First-principles data

Pt2TiO6(20-1) surface (#12) / r2SCAN+U / surface formation energy: 1.13 J/m^2